First-principles data

r²SCAN run on amorphous Fe72Nb11Si9B8 (remark: a learned potential made the glass; the density missed its lab check) finished: E-modulus = 136.796 GPa, mean coordination by solid-angle shells = 12.216, mean bond length by solid-angle shells = 2.578 Å
r²SCAN run on amorphous Fe68B23Si9 (remark: a learned potential made the glass) finished: E-modulus = 183.336 GPa
r²SCAN run on nickel-silicon glass (80 at.% Ni and 20 at.% Si) (remark: a learned potential made the glass) finished: E-modulus = 130.591 GPa
r²SCAN run on W0.52Nb0.48 glass (remark: a learned potential made the glass) finished: E-modulus = 131.442 GPa
r²SCAN run on Fe0.39Co0.34B0.27 glass (remark: a learned potential made the glass; the density missed its lab check) finished: E-modulus = 172.986 GPa
r²SCAN run on Ni0.51Ta0.24Zr0.14P0.11 glass (remark: a learned potential made the glass; the density missed its lab check) finished: E-modulus = 120.031 GPa, mean coordination by solid-angle shells = 11.840, mean bond length by solid-angle shells = 2.735 Å
r²SCAN run on Zr0.54Ta0.46 glass (remark: a learned potential made the glass) finished: E-modulus = 70.865 GPa
r²SCAN run on amorphous Fe73B17Nb10 (remark: a learned potential made the glass; the density missed its lab check) finished: E-modulus = 150.300 GPa, mean coordination by solid-angle shells = 12.295, mean bond length by solid-angle shells = 2.531 Å
r²SCAN run on Fe0.59B0.32Hf0.09 glass (remark: a learned potential made the glass; the density missed its lab check) finished: E-modulus = 166.401 GPa, mean coordination by solid-angle shells = 11.610, mean bond length by solid-angle shells = 2.451 Å
r²SCAN run on amorphous Fe67B33 (remark: a learned potential made the glass) finished: E-modulus = 202.882 GPa
r²SCAN run on Fe0.75B0.15Hf0.1 glass (remark: a learned potential made the glass; the density missed its lab check) finished: E-modulus = 134.727 GPa, mean coordination by solid-angle shells = 12.190, mean bond length by solid-angle shells = 2.564 Å
r²SCAN run on amorphous Ni63B37 (remark: a learned potential made the glass) finished: E-modulus = 159.680 GPa
r²SCAN run on amorphous Fe52B27Co21 (remark: a learned potential made the glass; the density missed its lab check) finished: E-modulus = 169.147 GPa, mean coordination by solid-angle shells = 11.975, mean bond length by solid-angle shells = 2.413 Å
r²SCAN run on W0.7Si0.16P0.14 glass (remark: a learned potential made the glass) finished: E-modulus = 191.845 GPa
r²SCAN run on a-WTiTaP (atomic ratio W:Ti:Ta:P = 54:18:6:22) (remark: a learned potential made the glass) finished: E-modulus = 186.356 GPa
r²SCAN run on Mo0.64Nb0.36 glass (remark: a learned potential made the glass; the density missed its lab check) finished: E-modulus = 113.587 GPa